Computed values

Crystal & Symmetry & Case & Method & Remark & Site spin magnetisation (Voronoi-cell integration) [electrons] \\
\hline
3C-SiC & F$\bar{4}$3m & silicon interstitial, 3C polytype, charge +2, spin 1, about C3v symmetry, nucleus: Si with 4 C at 1.83 Å and 6 Si at 2.38 to 2.40 Å, part of the defect and with the most spin & r2SCAN on HSE06 geometries & the ground state is unsure; the cell is far too small for this state & 0.061 \\
monoclinic HfO$_2$ & P2$_1$/c & iridium interstitial defect, charge +2, spin 1/2, about Ci symmetry, nucleus: Hf with 7 O at 2.04 to 2.23 Å, 7.03 Å from the atom with the most spin, mean of 2 alike & hybrid DFT (HSE06) & - & 0.000 \\
HfZrO4 & Pc & La on Zr's site next to Sc on Hf's site, polar orthorhombic phase, Hf and Zr in alternate (001) planes, charge -1, spin 1/2, about C1 symmetry, nucleus: Sc with 7 O at 2.03 to 2.40 Å, part of the defect, 2.09 Å from the atom with the most spin & r2SCAN on HSE06 geometries & this charge is never the stable one & -0.009 \\
zinc-blende GaP & F-43m & Mg on Ga's site next to O on P's site, charge -1, spin 1/2, about Cs symmetry, nucleus: Ga with 3 P at 2.36 to 2.38 Å, with the most spin & r2SCAN on HSE06 geometries & - & 0.409 \\
AlN & - & ruthenium-on-aluminum substitution, charge +2, spin 1/2, about Cs symmetry, nucleus: Ru with 4 N at 1.86 to 1.96 Å, part of the defect and with the most spin & DD-PBE0 on HSE06 geometries & - & 0.684 \\